Crystal	Space group	System	Theory	Remark	Result
LiCu3TiTe4	P-43m	neutral Cu vacancy, 36-atom cell, from the pure elements	r2SCAN meta-GGA	doubtful	formation energy E_f 0.77 eV
Pd3Se8	R-3, #148	-	HSE06 hybrid DFT	-	density of states N(E) averaged over approximately EF ± 0.4 eV 0.443 states/eV per atom
NbWSSe3	Pmn21	P substituting for S, 1 in 4	OFR2	-	density of states N(E) averaged over approximately EF ± 0.4 eV 0.454 states/eV per atom
AlN (aluminium nitride)	F-43m, #216	Ru replacing Al, 3.7% Ru substitution	DFT (PBEsol)	-	lattice parameter a 4.389 Å; average nearest-neighbor distance at the 4-coordinate dopant site 2.003 Å; relative change in mean atomic volume 0.755 %
elpasolite cesium sodium iron chloride	-	neutral Cl vacancy defect, relative to the pure elements, supercell of 30 atoms	r2SCAN+rVV10	doubtful: it includes the strain energy of another functional's geometry	formation energy E_f 1.97 eV
Y2Sc3	I4/mmm, #139	-	DFT (PBEsol)	without LO-TO splitting	highest optical phonon frequency at Γ 194 cm^-1
SrCaZr2N4	Imma	-	DFT-LDA	-	density of states N(E) averaged over approximately EF ± 0.4 eV 0.197 states/eV per atom
Au6CuSn12	R-3	(11-20) surface, 12.1 Å film	HSE06 hybrid DFT	doubtful: it includes the strain energy of another functional's geometry	surface energy σ 0.62 J/m^2
Cd2Si2PAs3	C2, #5	Hg replacing Cd, substitution level 1/8	DFT (PBEsol)	-	computed maximum gap around the Fermi energy 0.783 eV; computed energy gap between occupied and unoccupied states 0.783 eV
Y2CS	R-3m, #166	neutral S vacancy defect, relative to the pure elements, supercell of 28 atoms	r2SCAN meta-GGA	-	formation energy E_f 4.98 eV
LaYSiO5	Pc, #7	In replacing Si (site 1 of 2), substitution level 1/4	HISS	-	computed energy gap between occupied and unoccupied states 3.133 eV; cell spin magnetic moment 1 Bohr magnetons; max. atomic spin moment ms 0.683 Bohr magnetons
HfNb2AlC2	P6_3/mmc, #194	-	r2SCAN+rVV10	-	density of states N(E) averaged over approximately EF ± 0.4 eV 0.280 states/eV per atom